When spinel CuIr2S4 is calculated with r2SCAN+rVV10, from the Fermi surface, the ⟨ω_p⟩ is 2.31 eV.
We ran r2SCAN on tetragonal YTcSi (P4/nmm) and found that its average volume per atom is 19.2 Å³/atom.
When Y3Cu2Al7 (R-3m) is calculated with r2SCAN, the modulus of rigidity is 72 GPa and the elastic modulus is 172 GPa.
When rhombohedral Sc3GaO6 (R-3) (temperature: 300, mass of: Ga, mass: 52.0) is calculated with Boltzmann equation in the hybrid HSE06, with Ga's mass set to 52, the direction-averaged lattice thermal conductivity κ_lat at 300 K from the HSE06 phonon BTE with one element's atomic mass altered is 13.35 W m-1 K-1, the lattice thermal conductivity along the most conductive direction at 300 K from the Boltzmann transport equation (HSE06, atomic mass of one element changed) is 13.69 W m-1 K-1, the HSE06 Boltzmann-transport lattice thermal conductivity κ_l along the poorest-conducting direction at 300 K after mass substitution on one element is 12.66 W m-1 K-1, the κ_L,max/κ_L,min at 300 K (HSE06 phonon BTE, mass of one element altered) is 1.08, the average isotopically pure lattice thermal conductivity at 300 K (BTE, HSE06, atomic mass of one element changed) is 13.37 W m-1 K-1 and the HSE06-BTE average phonon linewidth normalized by frequency at 300 K with mass substitution on one element is 1.53 %.
We ran Boltzmann equation in r2SCAN+U on tetragonal LiNiVO4 (P4122) (temperature: 300) and found that its mean relative phonon linewidth at 300 K (BTE, r2SCAN+U) is 2.39 % and its coherence fraction κ_C/κ_L at 300 K (r2SCAN+U, BTE) is 9.82 %.
When orthorhombic BiSbS3 (Pnma) is calculated with r2SCAN+rVV10, the theoretical band gap E_g is 1.34 eV.
We ran r2SCAN+rVV10 on a (311)-oriented surface of cubic ordered Ga0.875Al0.125Sb (F-43m) and found that its γ_surf is 0.77 J m-2.
When PbBiO2Cl (Cmcm) is calculated with G₀W₀@r2SCAN, before the exciton, the theoretical G₀W₀ quasiparticle gap (excitonic effects neglected) is 3.49 eV.
We ran HSE06 on KBa4Sb3O (I4/mcm) and found that its theoretical direct band gap is 1.70 eV.
When orthorhombic Zn2WO4 (Imm2) is calculated with r2SCAN, the mass per unit volume is 8.12 g/cm³, the energy above the convex hull of competing phases is 74 meV atom⁻¹ and the crystal binding energy relative to isolated atoms is 4.96 eV atom⁻¹.
We ran HSE06 on Li3BN2 (P42/mnm) and found that its theoretical band gap E_g is 4.67 eV.
We ran the Boltzmann equation for a metal (on r2SCAN's electron-phonon coupling, with PBEsol's spin-orbit correction) on Ti3SnC2 MAX phase (P63/mmc) and found that its electron λ_mfp (300 K, r2SCAN, any SOC correction applied) is 11.3 nm, its ρ_ph(300 K) from r2SCAN with any SOC correction is 15.81 μΩ·cm, its r2SCAN square-wire resistivity ρ (w = 8 nm, T = 300 K, any SOC correction included) is 28.9 μΩ·cm, its electron Drude lifetime τ_D at T = 300 K from r2SCAN, with spin–orbit correction if any is 19.7 fs, its resistivity anisotropy ρ_max/ρ_min is 1.63 and its phonon-limited resistivity along the most conductive direction at 300 K is 13.77 μΩ·cm.
We ran r2SCAN on a (010)-oriented surface of orthorhombic Sc3NbP2 (Pmc21) and found that its γ_surf is 1.25 J m-2.
When orthorhombic KSi2N3 (Cmc21) is calculated with r2SCAN, the ε_s is 8.4.
When triclinic NaNdBr4 (P-1) (gap: G0W0) is calculated with G₀W₀@r2SCAN (remark: 4f levels left out), the theoretical minimum direct G0W0 band gap without excitonic effects is 6.17 eV.
We ran HSE06 on triclinic Mg2Zr5O12 (P-1) and found that its theoretical direct band gap is 5.72 eV.